Relaxed structures from a DFT study of an Al vacancy near the interface of Si3N4 on the polar faces of Al0.25Ga0.75N

They can include metastable forms and reference structures, such as a clean host or a free molecule. Learned potentials proposed many of the starting structures, and made any amorphous part.

A periodic cell (Al19Ga55H21N146Si50, charge +1, net moment 4 μB), relaxed in HSE06:
291
Lattice="11.4786 0 0 -0.4415 11.4701 0 -0.3003 -0.2072 23.7841" pbc="T T T"
H 7.295 10.341 0.011
N 10.2 1.209 0.469
N 0.033 6.634 0.51
N 9.176 4.411 0.667
N 6.097 5.025 0.725
N 6.995 1.987 0.795
N 3.84 2.728 0.804
N 0.749 3.534 0.818
N 5.245 8.075 0.844
N 2.132 8.927 0.799
N 10.565 9.688 0.821
N 4.309 11.091 0.762
N 8.297 7.376 0.91
N 1.64 0.434 0.961
N 7.473 10.433 0.999
N 3.096 5.827 1.146
Ga 8.748 2.5 1.232
Al 0.398 1.686 1.349
Ga 1.734 7.114 1.341
Ga 10.127 7.868 1.323
Al 9.252 10.978 1.31
Ga 6.541 0.283 1.415
Ga 3.371 0.903 1.423
Ga 5.692 3.199 1.376
Ga 2.562 4.047 1.444
Ga 10.947 4.878 1.378
Ga 7.837 5.574 1.43
Al 4.847 6.306 1.403
Al 0.838 10.205 1.41
Ga 6.986 8.646 1.529
Ga 3.905 9.344 1.473
N 8.793 2.514 3.248
N 5.099 6.415 3.241
N 1.498 7.333 3.248
N 9.227 10.939 3.229
N 0.339 1.753 3.269
N 5.668 3.317 3.344
N 2.498 3.751 3.32
N 10.955 4.846 3.299
N 10.074 7.851 3.287
N 0.854 10.098 3.321
N 6.53 0.209 3.365
N 3.502 0.941 3.376
N 7.84 5.541 3.357
N 6.949 8.637 3.44
N 3.896 9.328 3.403
Ga 1.685 0.467 3.914
Ga 10.084 1.234 3.944
Ga 7.008 2.009 3.925
Ga 10.541 9.652 3.929
Ga 3.961 2.714 4.014
Ga 0.725 3.51 3.997
Ga 9.195 4.278 3.952
Al 6.112 5.028 3.974
Ga -0.104 6.593 4.009
Ga 8.306 7.347 3.972
Al 5.218 8.12 4.014
Al 2.155 8.923 4.014
Ga 7.459 10.445 3.968
Ga 4.358 11.144 4.035
N 1.692 0.467 5.888
N 10.091 1.225 5.894
N 6.985 1.959 5.898
N 3.902 2.74 5.938
N 0.761 3.542 5.931
N 9.253 4.299 5.9
N 6.107 5.037 5.853
N -0.047 6.561 5.942
N 8.323 7.36 5.908
N 5.188 8.131 5.887
N 2.161 8.862 5.899
N 10.532 9.652 5.88
N 7.42 10.457 5.918
N 4.369 11.123 5.983
N 2.987 5.837 6.152
Al 6.548 0.213 6.538
Ga 8.759 2.496 6.521
Al 10.975 4.802 6.545
Ga 7.878 5.557 6.503
Ga 4.826 6.332 6.535
Al 1.666 7.143 6.521
Ga 10.092 7.883 6.541
Ga 6.975 8.651 6.511
Al 3.895 9.363 6.539
Ga 3.453 0.949 6.576
Ga 0.372 1.727 6.571
Ga 5.673 3.256 6.552
Ga 2.552 3.985 6.557
Ga 0.819 10.16 6.557
Ga 9.205 10.916 6.551
N 6.535 0.214 8.438
N 10.989 4.788 8.43
N 7.825 5.55 8.434
N 1.713 7.102 8.399
N 6.942 8.626 8.45
N 3.92 9.325 8.42
N 3.422 0.995 8.53
N 0.412 1.697 8.532
N 8.755 2.499 8.457
N 5.63 3.282 8.499
N 2.605 3.991 8.506
N 4.835 6.315 8.489
N 10.099 7.909 8.476
N 0.842 10.191 8.522
N 9.209 10.912 8.497
Ga 9.194 4.306 9.041
Ga -0.053 6.6 9.045
Ga 8.307 7.357 9.026
Al 5.223 8.092 9.046
Ga 10.083 1.231 9.12
Ga 6.981 1.994 9.104
Al 3.901 2.747 9.123
Al 6.11 5.027 9.069
Ga 3.019 5.811 9.096
Ga 2.153 8.865 9.129
Ga 7.425 10.407 9.095
Ga 4.312 11.13 9.078
Al 1.715 0.451 9.18
Ga 0.833 3.508 9.154
Ga 10.555 9.693 9.203
N 8.34 7.377 10.929
N 5.21 8.083 10.926
N 3.904 2.758 11.014
N 9.193 4.31 10.959
N 6.128 4.995 10.955
N 2.963 5.838 11.038
N -0.022 6.638 10.959
N 4.265 11.043 11.012
N 1.684 0.448 11.096
N 10.066 1.292 11.058
N 7.038 1.977 11.068
N 0.816 3.492 11.14
N 2.177 8.804 11.085
N 7.43 10.408 11.053
N 10.555 9.752 11.214
Ga 10.965 4.861 11.541
Ga 6.465 0.164 11.601
Al 8.785 2.576 11.587
Ga 5.67 3.223 11.644
Ga 7.859 5.616 11.595
Ga 4.781 6.267 11.566
Ga 10.094 7.898 11.613
Ga 6.983 8.593 11.575
Al 3.926 9.262 11.616
Ga 3.472 0.96 11.719
Al 0.35 1.701 11.659
Al 1.668 7.068 11.683
Ga 2.604 4.053 11.791
Ga 9.128 11.025 11.768
Ga 0.94 10.113 11.879
H 0.229 1.494 13.235
H 3.696 1.111 13.298
N 6.099 0.023 13.431
N 8.944 2.943 13.39
N 10.796 5.195 13.462
N 8.077 5.763 13.504
N 5.01 6.099 13.459
N 9.988 7.809 13.501
N 6.977 8.271 13.457
N 1.389 7.152 13.552
N 4.055 8.684 13.56
N 5.575 3.135 13.739
N 2.952 4.276 13.662
N 9.024 0 13.81
N 1.572 9.828 13.816
H -0.018 4.531 13.886
Si 9.152 4.562 13.94
H 6.545 3.39 13.954
Si 8.393 7.405 14.014
Si 5.487 7.609 14.047
H 4.261 9.615 13.955
Si -0.217 6.837 14.119
Si 4.552 4.649 14.221
H 0.453 2.646 14.312
Si 2.38 8.342 14.318
H 9.321 10.979 14.364
Si 5.618 1.351 14.464
Si 6.96 11.191 14.493
Si 8.846 1.724 14.574
N 0.558 3.388 15.012
Si 2.177 3.903 15.128
Si 0.901 10.604 15.111
N 7.269 1.386 15.158
N 1.532 0.806 15.379
N 10.677 10.653 15.531
N 9.207 4.313 15.606
N 3.374 2.744 15.709
N 8.463 7.852 15.718
N 4.664 0.475 15.773
N 10.105 1.838 15.771
N 5.688 7.652 15.756
N 6.588 10.177 15.789
N -0.386 6.788 15.869
Si 10.622 3.458 16.03
N 4.704 4.837 15.95
N 2.807 8.047 16.008
Si -0.091 0.809 16.136
Si 3.029 1.182 16.142
H 9.044 5.103 16.213
N 1.947 5.253 16.254
Si 7.034 8.588 16.29
Si 9.807 7.582 16.749
Si 4.372 7.932 16.747
N 1.285 10.024 16.748
Si 4.536 3.347 16.843
Si 5.271 10.866 16.776
H 6.417 2.059 16.923
Si 0.492 5.751 17.006
Si 3.44 5.397 17.055
Si -0.365 10.199 17.149
Si 2.51 9.165 17.444
N 4.243 9.578 17.378
N 11.072 4.216 17.471
N 5.691 2.361 17.579
H 6.813 6.053 17.693
N 2.591 1.358 17.787
N 10.302 8.914 17.79
N -0.142 0.313 17.86
N 9.406 6.432 17.944
N 6.849 0.121 18.029
N 4.051 6.706 17.951
N 7.082 8.769 18.005
N 3.498 4.011 18.063
H 2.023 0.626 18.184
N 0.607 6.746 18.441
H 8.761 2.146 18.5
Si 7.934 5.996 18.646
Si 7.371 10.361 18.727
Si 2.671 2.734 18.789
Si 10.069 3.892 18.907
Si 5.911 1.278 19.001
N 9.653 2.211 18.981
N 8.361 4.431 19.193
Si 10.571 6.517 19.226
N 2.112 8.848 19.183
Si 10.365 0.685 19.27
N 8.978 10.673 19.354
Si 10.111 9.3 19.487
Si 6.502 8.126 19.564
Si 4.276 6.285 19.665
N 4.983 -0.063 19.805
N 1.299 3.035 19.821
Si 1.608 7.269 19.78
N 10.937 4.983 19.939
N 3.805 2.3 19.98
N 5.43 4.911 20.023
N 2.568 5.865 20.129
N 7.498 6.862 20.098
N 4.896 7.928 20.12
N 6.393 2.485 20.218
N 9.899 7.777 20.171
N 6.641 9.755 20.167
Si 7.109 4.05 20.276
N 2.14 0.32 20.355
N -0.024 9.889 20.442
Si 1.72 10.065 20.419
Si 1.136 4.664 20.459
Si 3.773 0.735 20.641
Si 4.892 3.373 20.593
Si 4.787 9.742 20.645
Si 1.13 1.601 20.895
N 10.992 0.937 20.995
H -0.381 10.702 20.956
Si 8.688 7.377 21.311
H 0.157 8.229 21.346
N 0.699 7.366 21.397
N 3.143 9.89 21.518
Si 7.265 10.089 21.762
N 8.378 0.275 22.017
N 7.354 4.315 22.017
N 0.791 4.837 22.185
N 9.54 6.027 22.203
N 8.198 8.739 22.18
H 7.57 0.827 22.321
N 4.074 0.944 22.32
N 4.501 3.657 22.251
N 5.535 10.149 22.252
Si 9.815 1.254 22.361
N 1.667 2.298 22.387
N 10.112 3.036 22.373
H 5.471 6.142 22.376
Si -0.177 6.24 22.465
Si 8.959 4.404 22.673
Si 5.777 4.747 22.753
Si 4.057 10.834 22.791
Si 3.424 2.414 22.866
Si 0.365 3.35 22.875
H 4.995 7.981 23.615
H 1.907 8.739 23.563
H 10.213 9.461 23.583
H 7.943 7.336 23.684

A periodic cell (Al19Ga55H21N146Si50, net moment 3 μB), relaxed in HSE06:
291
Lattice="11.4786 0 0 -0.4415 11.4701 0 -0.3003 -0.2072 23.7841" pbc="T T T"
H 7.306 10.338 0.015
N 10.203 1.207 0.471
N 0.036 6.635 0.51
N 9.179 4.411 0.67
N 6.104 5.022 0.728
N 6.997 1.985 0.798
N 3.843 2.725 0.811
N 0.753 3.533 0.821
N 2.134 8.926 0.806
N 10.569 9.687 0.83
N 4.311 11.089 0.766
N 8.305 7.376 0.917
N 5.253 8.077 0.85
N 1.642 0.432 0.959
N 7.478 10.432 1.003
N 3.11 5.829 1.06
Ga 8.749 2.501 1.242
Ga 1.773 7.085 1.33
Ga 10.139 7.864 1.335
Al 9.257 10.976 1.321
Ga 6.543 0.281 1.422
Ga 3.371 0.906 1.434
Al 0.407 1.689 1.356
Ga 5.692 3.198 1.385
Ga 2.583 4.095 1.437
Ga 10.956 4.879 1.385
Ga 7.839 5.575 1.436
Al 4.815 6.299 1.379
Al 0.845 10.203 1.421
Ga 6.989 8.643 1.536
Ga 3.906 9.339 1.482
N 5.155 6.429 3.229
N 1.481 7.349 3.238
N 9.228 10.938 3.237
N 0.338 1.748 3.272
N 8.794 2.514 3.253
N 5.667 3.318 3.349
N 2.494 3.727 3.309
N 10.961 4.847 3.303
N 10.076 7.85 3.295
N 0.857 10.1 3.33
N 6.531 0.207 3.371
N 3.504 0.936 3.382
N 7.846 5.541 3.361
N 6.954 8.637 3.445
N 3.898 9.322 3.409
Ga 1.686 0.466 3.925
Ga 7.007 2.009 3.934
Ga 10.546 9.65 3.938
Ga 10.088 1.234 3.952
Ga 3.955 2.714 4.028
Ga 0.734 3.509 4.008
Ga 9.204 4.28 3.96
Al 6.126 5.02 3.994
Ga -0.093 6.593 4.024
Ga 8.313 7.347 3.982
Al 5.225 8.129 4.035
Al 2.153 8.915 4.03
Ga 7.462 10.445 3.978
Ga 4.356 11.14 4.044
N 1.693 0.464 5.896
N 10.095 1.226 5.901
N 6.988 1.958 5.904
N 3.901 2.742 5.946
N 0.763 3.541 5.936
N 9.252 4.3 5.907
N 6.11 5.038 5.862
N 8.329 7.362 5.916
N 5.191 8.133 5.898
N 2.164 8.86 5.908
N 10.534 9.652 5.887
N 7.422 10.455 5.927
N 2.986 5.841 5.991
N -0.042 6.559 5.952
N 4.369 11.125 5.991
Al 6.548 0.212 6.541
Ga 8.761 2.499 6.522
Ga 2.576 4.08 6.518
Al 10.982 4.803 6.545
Ga 7.869 5.56 6.507
Ga 4.736 6.307 6.503
Al 1.735 7.077 6.499
Ga 10.107 7.876 6.544
Ga 6.97 8.642 6.516
Al 3.894 9.359 6.541
Ga 3.452 0.962 6.579
Ga 0.384 1.737 6.573
Ga 5.668 3.261 6.551
Ga 0.829 10.148 6.56
Ga 9.209 10.916 6.553
N 6.536 0.216 8.443
N 10.989 4.79 8.435
N 7.828 5.551 8.44
N 1.706 7.113 8.403
N 3.921 9.327 8.426
N 3.423 0.995 8.536
N 0.413 1.698 8.539
N 8.756 2.501 8.462
N 5.632 3.282 8.502
N 2.605 3.989 8.502
N 4.84 6.317 8.489
N 10.098 7.913 8.483
N 6.944 8.628 8.457
N 0.842 10.195 8.529
N 9.209 10.914 8.502
Ga 9.197 4.309 9.039
Ga -0.043 6.607 9.039
Ga 8.309 7.358 9.025
Al 5.222 8.083 9.037
Ga 10.085 1.234 9.117
Ga 6.979 1.998 9.1
Al 3.893 2.756 9.113
Ga 0.845 3.514 9.142
Al 6.104 5.036 9.059
Ga 3.019 5.814 9.062
Ga 2.148 8.858 9.121
Ga 7.425 10.407 9.092
Ga 4.31 11.13 9.074
Al 1.716 0.454 9.179
Ga 10.557 9.693 9.198
N 8.339 7.378 10.932
N 5.21 8.086 10.926
N 3.904 2.76 11.013
N 9.192 4.311 10.961
N 6.128 4.996 10.954
N 2.961 5.841 11.029
N -0.025 6.64 10.961
N 4.264 11.046 11.013
N 1.687 0.452 11.102
N 10.066 1.293 11.059
N 7.038 1.977 11.069
N 0.815 3.494 11.14
N 2.176 8.809 11.088
N 7.43 10.409 11.054
N 10.555 9.753 11.217
Ga 10.965 4.863 11.533
Ga 6.465 0.165 11.597
Al 8.785 2.577 11.584
Ga 5.669 3.227 11.634
Ga 7.857 5.617 11.589
Ga 4.776 6.268 11.552
Ga 10.094 7.898 11.609
Ga 6.98 8.593 11.57
Al 3.925 9.263 11.608
Ga 3.477 0.966 11.713
Al 0.351 1.707 11.657
Al 1.668 7.068 11.674
Ga 2.603 4.061 11.777
Ga 9.13 11.025 11.76
Ga 0.941 10.116 11.872
H 0.228 1.5 13.234
H 3.726 1.121 13.299
N 6.096 0.018 13.428
N 8.941 2.943 13.39
N 10.793 5.197 13.46
N 8.074 5.764 13.504
N 5.006 6.099 13.454
N 1.387 7.152 13.55
N 9.985 7.811 13.501
N 6.975 8.273 13.457
N 4.053 8.684 13.56
N 5.571 3.135 13.737
N 2.948 4.276 13.658
N 9.019 0.003 13.813
N 1.571 9.829 13.819
H -0.02 4.532 13.88
Si 9.15 4.563 13.935
H 6.54 3.389 13.953
Si 8.39 7.406 14.01
Si 5.484 7.608 14.041
H 4.26 9.615 13.952
Si -0.219 6.837 14.115
Si 4.548 4.649 14.213
H 0.449 2.646 14.306
Si 2.378 8.342 14.314
H 9.316 10.981 14.364
Si 5.604 1.348 14.452
Si 6.954 11.192 14.491
Si 8.839 1.724 14.572
N 0.555 3.385 15.01
Si 2.174 3.904 15.122
Si 0.897 10.603 15.113
N 7.259 1.387 15.153
N 1.526 0.804 15.38
N 10.673 10.651 15.534
N 9.204 4.315 15.602
N 3.368 2.742 15.707
N 8.46 7.852 15.717
N 4.658 0.471 15.77
N 10.1 1.837 15.771
N 5.684 7.652 15.754
N 6.584 10.178 15.788
N 4.698 4.836 15.946
N -0.389 6.789 15.868
Si 10.618 3.458 16.025
N 2.803 8.046 16.008
Si -0.096 0.809 16.135
Si 3.024 1.181 16.141
H 9.045 5.106 16.209
N 1.943 5.253 16.252
Si 7.03 8.588 16.288
Si 9.804 7.583 16.747
Si 4.369 7.931 16.744
Si 4.531 3.346 16.838
N 1.282 10.024 16.751
Si 5.266 10.866 16.774
H 6.409 2.055 16.918
Si 0.489 5.751 17.003
Si 3.436 5.396 17.052
Si -0.367 10.2 17.151
Si 2.507 9.162 17.444
N 4.24 9.576 17.377
N 11.069 4.215 17.467
N 5.686 2.36 17.575
H 6.811 6.053 17.691
N 2.588 1.358 17.785
N 10.298 8.915 17.789
N -0.146 0.315 17.861
N 9.403 6.433 17.943
N 4.049 6.704 17.949
N 6.843 0.121 18.029
N 7.078 8.77 18.004
N 3.494 4.009 18.059
H 2.028 0.622 18.186
N 0.604 6.747 18.438
H 8.756 2.144 18.504
Si 7.931 5.995 18.645
Si 7.366 10.362 18.727
Si 2.67 2.733 18.789
Si 10.065 3.893 18.902
Si 5.903 1.279 19.001
N 9.651 2.211 18.979
N 8.358 4.43 19.189
Si 10.569 6.516 19.226
N 2.11 8.846 19.183
Si 10.363 0.686 19.274
N 8.974 10.674 19.353
Si 10.107 9.299 19.487
Si 6.5 8.126 19.564
Si 4.273 6.281 19.665
N 4.979 -0.065 19.804
N 1.3 3.033 19.82
Si 1.604 7.266 19.781
N 10.933 4.981 19.932
N 3.812 2.295 19.972
N 5.427 4.907 20.017
N 2.564 5.863 20.124
N 7.496 6.862 20.096
N 4.894 7.927 20.118
N 6.395 2.483 20.214
N 9.895 7.776 20.169
N 6.639 9.755 20.167
Si 7.108 4.049 20.279
N 2.138 0.319 20.355
N -0.026 9.89 20.438
Si 1.718 10.063 20.42
Si 1.129 4.661 20.461
Si 3.771 0.733 20.644
Si 4.894 3.37 20.595
Si 4.783 9.742 20.647
Si 1.129 1.601 20.899
N 10.99 0.935 20.996
H -0.383 10.703 20.953
Si 8.687 7.373 21.314
H 0.152 8.224 21.343
N 0.695 7.362 21.392
N 3.141 9.89 21.517
Si 7.263 10.089 21.764
N 8.377 0.274 22.02
N 7.355 4.313 22.016
N 4.506 3.649 22.25
N 0.779 4.832 22.178
N 9.539 6.025 22.201
N 8.196 8.738 22.174
H 7.572 0.822 22.338
N 4.072 0.943 22.32
N 5.532 10.149 22.25
Si 9.814 1.253 22.373
N 1.669 2.299 22.387
N 10.111 3.033 22.374
H 5.471 6.135 22.375
Si -0.176 6.238 22.476
Si 8.96 4.402 22.678
Si 5.777 4.742 22.762
Si 4.055 10.833 22.799
Si 3.426 2.413 22.877
Si 0.367 3.349 22.883
H 4.998 7.984 23.621
H 1.911 8.74 23.572
H 10.222 9.461 23.592
H 7.951 7.332 23.691

A periodic cell (Al19Ga55H21N146Si50, net moment 1 μB), relaxed in HSE06:
291
Lattice="11.4786 0 0 -0.4415 11.4701 0 -0.3003 -0.2072 23.7841" pbc="T T T"
H 7.311 10.339 0.015
N 10.203 1.207 0.472
N 0.037 6.635 0.511
N 9.18 4.411 0.669
N 6.106 5.022 0.727
N 6.998 1.985 0.798
N 3.843 2.725 0.811
N 0.754 3.534 0.821
N 5.255 8.079 0.848
N 2.134 8.926 0.807
N 10.57 9.687 0.831
N 4.311 11.089 0.765
N 8.306 7.376 0.916
N 1.643 0.432 0.959
N 7.48 10.432 1.004
N 3.113 5.83 1.062
Ga 8.749 2.501 1.242
Ga 1.776 7.083 1.329
Ga 10.14 7.864 1.335
Al 9.259 10.977 1.322
Ga 6.543 0.281 1.422
Ga 3.371 0.906 1.433
Al 0.408 1.69 1.357
Ga 5.693 3.198 1.384
Ga 2.585 4.098 1.436
Ga 10.957 4.879 1.385
Ga 7.84 5.575 1.435
Al 4.816 6.3 1.373
Al 0.846 10.203 1.421
Ga 6.991 8.643 1.535
Ga 3.906 9.338 1.481
N 5.168 6.433 3.225
N 1.477 7.352 3.238
N 9.229 10.939 3.238
N 0.337 1.747 3.272
N 8.794 2.514 3.253
N 5.666 3.319 3.349
N 2.491 3.721 3.308
N 10.961 4.847 3.303
N 10.075 7.851 3.295
N 0.856 10.1 3.33
N 6.531 0.207 3.37
N 3.504 0.935 3.382
N 7.848 5.542 3.361
N 6.956 8.637 3.445
N 3.897 9.321 3.409
Ga 1.686 0.466 3.926
Ga 7.006 2.009 3.934
Ga 10.546 9.65 3.938
Ga 10.087 1.233 3.953
Ga 3.955 2.712 4.029
Ga 0.733 3.507 4.009
Ga 9.205 4.279 3.96
Al 6.13 5.019 3.994
Ga -0.095 6.594 4.026
Ga 8.314 7.348 3.983
Al 5.228 8.133 4.037
Al 2.152 8.916 4.031
Ga 7.462 10.446 3.978
Ga 4.356 11.14 4.044
N 1.693 0.464 5.897
N 10.094 1.226 5.902
N 6.987 1.958 5.904
N 3.9 2.743 5.946
N 0.762 3.541 5.937
N 9.252 4.301 5.907
N 6.109 5.038 5.862
N 8.329 7.362 5.916
N 5.191 8.133 5.898
N 2.163 8.86 5.909
N 10.534 9.652 5.888
N 7.422 10.455 5.927
N 2.985 5.841 5.984
N -0.043 6.559 5.952
N 4.369 11.125 5.991
Al 6.547 0.213 6.541
Ga 8.761 2.499 6.523
Ga 2.576 4.083 6.518
Al 10.982 4.803 6.546
Ga 7.868 5.56 6.508
Ga 4.732 6.306 6.502
Al 1.737 7.075 6.499
Ga 10.107 7.876 6.545
Ga 6.97 8.642 6.517
Al 3.894 9.359 6.542
Ga 3.451 0.962 6.579
Ga 0.384 1.737 6.574
Ga 5.668 3.261 6.551
Ga 0.829 10.148 6.561
Ga 9.209 10.916 6.554
N 6.535 0.215 8.443
N 10.988 4.79 8.435
N 7.828 5.551 8.44
N 1.706 7.112 8.403
N 3.921 9.327 8.426
N 3.422 0.995 8.536
N 0.412 1.697 8.539
N 8.755 2.501 8.462
N 5.631 3.282 8.503
N 2.605 3.989 8.502
N 4.839 6.317 8.489
N 10.097 7.912 8.483
N 6.943 8.627 8.457
N 0.841 10.195 8.53
N 9.208 10.914 8.502
Ga 9.197 4.309 9.04
Ga -0.044 6.607 9.039
Ga 8.308 7.358 9.025
Al 5.221 8.083 9.038
Ga 10.085 1.234 9.118
Ga 6.979 1.998 9.101
Al 3.893 2.756 9.113
Ga 0.845 3.514 9.143
Al 6.103 5.036 9.059
Ga 3.018 5.814 9.062
Ga 2.148 8.858 9.121
Ga 7.425 10.407 9.093
Ga 4.309 11.13 9.074
Al 1.715 0.454 9.179
Ga 10.556 9.693 9.199
N 8.339 7.378 10.933
N 5.21 8.086 10.926
N 3.903 2.76 11.013
N 9.191 4.311 10.962
N 6.127 4.996 10.954
N 2.96 5.84 11.03
N -0.026 6.64 10.961
N 4.264 11.045 11.013
N 1.686 0.452 11.103
N 10.065 1.293 11.06
N 7.037 1.977 11.069
N 0.814 3.494 11.14
N 2.175 8.808 11.088
N 7.429 10.409 11.055
N 10.554 9.753 11.217
Ga 10.965 4.863 11.533
Ga 6.464 0.165 11.597
Al 8.784 2.577 11.584
Ga 5.668 3.227 11.634
Ga 7.856 5.617 11.59
Ga 4.775 6.268 11.552
Ga 10.094 7.898 11.61
Ga 6.979 8.593 11.571
Al 3.924 9.263 11.608
Ga 3.477 0.965 11.713
Al 0.35 1.707 11.657
Al 1.668 7.068 11.674
Ga 2.603 4.061 11.777
Ga 9.129 11.025 11.76
Ga 0.94 10.115 11.873
H 0.226 1.5 13.235
H 3.725 1.121 13.299
N 6.095 0.018 13.429
N 8.94 2.943 13.391
N 10.792 5.196 13.46
N 8.074 5.764 13.504
N 5.006 6.099 13.454
N 1.387 7.152 13.55
N 9.984 7.811 13.501
N 6.974 8.273 13.458
N 4.052 8.683 13.56
N 5.57 3.135 13.737
N 2.948 4.276 13.658
N 9.018 0.003 13.813
N 1.57 9.828 13.819
H -0.02 4.532 13.881
Si 9.15 4.563 13.935
H 6.54 3.389 13.953
Si 8.39 7.406 14.01
Si 5.483 7.608 14.041
H 4.259 9.615 13.952
Si -0.22 6.837 14.115
Si 4.547 4.649 14.213
H 0.448 2.646 14.305
Si 2.377 8.342 14.314
H 9.316 10.98 14.364
Si 5.604 1.349 14.452
Si 6.954 11.192 14.492
Si 8.838 1.724 14.572
N 0.554 3.385 15.01
Si 2.173 3.903 15.122
Si 0.897 10.602 15.113
N 7.259 1.387 15.154
N 1.526 0.804 15.379
N 10.673 10.651 15.534
N 9.204 4.315 15.602
N 3.367 2.742 15.707
N 8.459 7.852 15.717
N 4.657 0.471 15.771
N 10.099 1.837 15.771
N 5.684 7.651 15.754
N 6.584 10.177 15.789
N 4.698 4.836 15.946
N -0.39 6.789 15.868
Si 10.618 3.457 16.025
N 2.802 8.046 16.008
Si -0.096 0.809 16.135
Si 3.023 1.181 16.141
H 9.045 5.106 16.209
N 1.942 5.252 16.252
Si 7.029 8.588 16.288
Si 9.803 7.583 16.747
Si 4.368 7.931 16.744
Si 4.53 3.346 16.838
N 1.282 10.024 16.751
Si 5.265 10.866 16.774
H 6.409 2.055 16.917
Si 0.488 5.751 17.003
Si 3.436 5.396 17.052
Si -0.368 10.2 17.151
Si 2.507 9.162 17.444
N 4.239 9.576 17.377
N 11.068 4.214 17.467
N 5.685 2.36 17.574
H 6.811 6.053 17.691
N 2.586 1.358 17.785
N 10.298 8.915 17.79
N -0.146 0.315 17.861
N 9.402 6.433 17.943
N 4.049 6.704 17.949
N 6.843 0.121 18.028
N 7.078 8.769 18.004
N 3.494 4.009 18.059
H 2.022 0.624 18.185
N 0.603 6.746 18.438
H 8.754 2.144 18.508
Si 7.93 5.995 18.645
Si 7.365 10.361 18.727
Si 2.67 2.732 18.789
Si 10.064 3.892 18.902
Si 5.903 1.279 19
N 9.651 2.211 18.979
N 8.357 4.43 19.188
Si 10.568 6.516 19.226
N 2.109 8.846 19.183
Si 10.363 0.685 19.274
N 8.974 10.674 19.354
Si 10.106 9.299 19.487
Si 6.499 8.126 19.564
Si 4.273 6.281 19.665
N 4.978 -0.066 19.804
N 1.3 3.032 19.821
Si 1.603 7.266 19.781
N 10.932 4.981 19.931
N 3.812 2.294 19.971
N 5.427 4.907 20.017
N 2.564 5.863 20.124
N 7.495 6.861 20.096
N 4.893 7.926 20.118
N 6.395 2.483 20.214
N 9.895 7.776 20.169
N 6.638 9.754 20.167
Si 7.108 4.048 20.278
N 2.138 0.319 20.355
N -0.027 9.89 20.438
Si 1.718 10.063 20.42
Si 1.129 4.661 20.461
Si 3.771 0.733 20.644
Si 4.894 3.369 20.594
Si 4.783 9.742 20.646
Si 1.129 1.6 20.9
N 10.99 0.935 20.996
H -0.383 10.703 20.953
Si 8.687 7.373 21.314
H 0.151 8.224 21.343
N 0.694 7.363 21.393
N 3.141 9.89 21.516
Si 7.262 10.089 21.763
N 8.377 0.273 22.02
N 7.355 4.313 22.015
N 4.507 3.648 22.25
N 0.779 4.832 22.178
N 9.539 6.025 22.201
N 8.195 8.738 22.174
N 5.532 10.15 22.25
H 7.572 0.821 22.341
N 4.072 0.942 22.32
Si 9.814 1.253 22.373
N 1.669 2.299 22.387
N 10.111 3.033 22.374
H 5.471 6.134 22.374
Si -0.176 6.238 22.476
Si 8.96 4.401 22.678
Si 5.778 4.741 22.761
Si 4.055 10.833 22.799
Si 3.426 2.413 22.877
Si 0.368 3.35 22.884
H 5 7.99 23.619
H 1.911 8.74 23.573
H 10.222 9.462 23.593
H 7.952 7.332 23.691
